Computed values

crystal, space group, case, functional, remark, substitution energy E_sub [eV]
Ba3Al5, P63/mmc, "Ge substituting for Al (3-fold site), 1 in 20", PET-OMat-S (machine-learned potential), -, -0.73
B27 TiSi, -, "Ag(Si) center, 1 out of 16", r2SCAN, -, 2.58
orthorhombic Y2FeIr4P3, C222, "Au(Ir) center (site 2 of 3), 1 out of 12", r2SCAN, -, 2.08
C15 TiCo2, Fd-3m, "Sb(Ti) center, 1 out of 16", PBEsol, -, 1.11
tetragonal MgCdZn2O4, P-42m, "Bi(Mg) center, 1 out of 4", PBEsol, -, 4.25
rhombohedral Zr3O, R-3c, "Pb(Zr) center, 1 out of 24", HSE06, -, 1.39
trigonal VSn4S3Se7, P3m1, "In(Sn) center (site 2 of 4), 1 out of 12", rVV10, -, 0.29
La3RhAg2In3, P31m, "Sn substituting for In, 1 in 9", BEEF-vdW, -, -0.43
tetragonal Nb3Au2, I4/mmm, "Lu(Nb) center (next to 5 Au and 9 Nb), 1 out of 15", r2SCAN+SOC, -, -0.30
RuNi3Al4, P4/mmm, "Fe substituting for Ni (next to 8 Al and 6 Ni), 1 in 12", HSE06, -, 1.12
monoclinic HfSe3, P2_1/m, "Nb(Se) center (site 1 of 3), 1 out of 24", OFR2, doubtful: it includes the strain energy of another functional's geometry, -0.34
tetragonal Au2Ag, I4/mmm, "Li(Ag) center, 1 out of 9", MACE-MPA-0 (machine-learned potential), -, -1.04